First-principles data

MACE-MPA-0 (machine-learned potential) gives Ba3SSe2 [P-3m1] (+2% biaxial strain in the (11-20) plane) a strain energy of 6.907 meV per atom and a half-trace of the in-plane stress tensor (compression negative) of 1.491 GPa.

SevenNet-l3i5 (machine-learned potential) gives CsRbLa$_{2}$O$_{4}$ [P$\bar{6}$m2, No. 187] (-3% uniaxial deformation along [1$\bar{1}$00]) a strain energy of 6.687 meV per atom and a uniaxial stress σ (positive in tension) of -3.387 GPa.

r²SCAN gives Pb$_{3}$SnSe$_{2}$Te$_{2}$ [P4/mmm, No. 123] (-1.5% uniaxial deformation along [110]) a strain energy of 2.979 meV per atom and a uniaxial stress σ (positive in tension) of -2.038 GPa.

GGA-PBEsol predicts that Na2Hg2CaBi2 [R-3m] (+2% biaxial strain in the (0001) plane) (remark: doubtful) has a strain energy of 4.920 meV per atom.

SevenNet-l3i5 (machine-learned potential) gives Fe$_{2}$Co$_{2}$Ni [R3m, No. 160] (biaxially strained by -1.2% in the (0001) plane) a strain energy of 4.854 meV per atom and a half-trace of the in-plane stress tensor (compression negative) of -5.923 GPa.

MACE-MPA-0 (machine-learned potential) predicts that Hf3Zr2N4 [C2/m] (-2.4% biaxial strain in the (001) plane) has a strain energy of 21.36 meV per atom and a half-trace of the in-plane stress tensor (compression negative) of -11.29 GPa.

r²SCAN predicts that Co$_{2}$C (dicobalt carbide) [Pnnm, No. 58] (ε = -2.25% along [100], all other strain components zero) has a strain energy of 5.576 meV per atom and a uniaxial stress σ (positive in tension) of -9.148 GPa.

GGA-PBEsol predicts that Cu2GeSe3 [Cc] (+1% uniaxial strain along [100], other dimensions held) has a strain energy of 0.707 meV per atom and a uniaxial stress σ (positive in tension) of 1.151 GPa.

vdW-DF2 predicts that B20 cobalt monogermanide [P2$_{1}$3, No. 198] (biaxially strained by -3.6% in the (001) plane, cell otherwise fixed) has a strain energy of 21.66 meV per atom and a half-trace of the in-plane stress tensor (compression negative) of -7.758 GPa.

PET-MAD-S 1.6 (machine-learned potential) gives BaSe$_{2}$Mo$_{2}$O$_{11}$ [Cmc2$_{1}$, No. 36] (biaxially strained by +2.25% in the (010) plane, cell otherwise fixed) a strain energy of 7.190 meV per atom and a half-trace of the in-plane stress tensor (compression negative) of 3.176 GPa.

GGA-PBEsol predicts that Pb$_{5}$S$_{2}$SeTe$_{2}$ [I4mm, No. 107] (biaxially strained by +3% in the (110) plane, cell otherwise fixed) has a strain energy of 14.90 meV per atom and a half-trace of the in-plane stress tensor (compression negative) of 2.485 GPa.

MACE-MPA-0 (machine-learned potential) gives Cu$_{2}$CdSnSeTe$_{3}$ [Cm, No. 8] (-3% uniaxial deformation along [100]) a strain energy of 3.645 meV per atom and a uniaxial stress σ (positive in tension) of -1.297 GPa.

PET-OMat-S (machine-learned potential) predicts that indium(II) telluride-I (+1.6% uniaxial deformation along [001]) has a strain energy of 1.029 meV per atom and a uniaxial stress σ (positive in tension) of 0.605 GPa.

PET-OMAD-S+D3(BJ) (machine-learned potential) predicts that SrCaMgPAs [Cmc2$_{1}$, No. 36] (biaxially strained by +2.4% in the (100) plane) has a strain energy of 6.465 meV per atom and a half-trace of the in-plane stress tensor (compression negative) of 1.752 GPa.

MACE-MPA-0 (machine-learned potential) predicts that Ca$_{2}$PdAu$_{3}$In$_{2}$ [P3m1, No. 156] (biaxially strained by +2% in the (0001) plane, cell otherwise fixed) has a strain energy of 8.217 meV per atom and a half-trace of the in-plane stress tensor (compression negative) of 2.755 GPa.

GGA-PBEsol gives RbCdCl$_{2}$Br [P4/mmm, No. 123] (+1% uniaxial deformation along [001]) a strain energy of 0.328 meV per atom and a uniaxial stress σ (positive in tension) of 0.487 GPa.

GGA-PBEsol gives Hg$_{7}$Se$_{5}$Te$_{2}$ [R3m, No. 160] (biaxially strained by -1.5% in the (0001) plane) a strain energy of 3.537 meV per atom and a half-trace of the in-plane stress tensor (compression negative) of -1.222 GPa.

GGA-PBEsol predicts that AuRhO$_{2}$ [R$\bar{3}$m, No. 166] (applied [1$\bar{1}$00]–[0001] shear of +5.4%) has a strain energy of 3.740 meV per atom and a τ$_{shear}$ of 1.800 GPa.

EAM (force field) gives Fe$_{5}$PdNi$_{6}$ [Cmmm, No. 65] (-3% uniaxial deformation along [100]) a strain energy of 1.590 meV per atom and a uniaxial stress σ (positive in tension) of -1.187 GPa.

r²SCAN gives HfFeAl$_{5}$ [P4/mmm, No. 123] (biaxially strained by -3.6% in the (110) plane) (remark: doubtful) a strain energy of 34.48 meV per atom.

MACE-MPA-0+D3(BJ) (machine-learned potential) gives willemite-II trisilicon tetranitride (biaxially strained by +0.5% in the (001) plane) a strain energy of 0.549 meV per atom and a half-trace of the in-plane stress tensor (compression negative) of 1.858 GPa.

PET-OMAD-S (machine-learned potential) gives CuCo2Al3 [I4/mmm] (+6.75% shear strain between [100] and [001]) a strain energy of 21.32 meV per atom and a τ$_{shear}$ of 8.652 GPa.

MACE-MPA-0 (machine-learned potential) gives Ge$_{5}$Si$_{4}$C [Imm2, No. 44] (biaxially strained by +1.5% in the (001) plane) a strain energy of 2.709 meV per atom and a half-trace of the in-plane stress tensor (compression negative) of 1.475 GPa.

r²SCAN predicts that alpha-germanium(II) telluride (applied [1$\bar{1}$00]–[11$\bar{2}$0] shear of +1.5%) has a strain energy of 0.727 meV per atom and a τ$_{shear}$ of 0.557 GPa.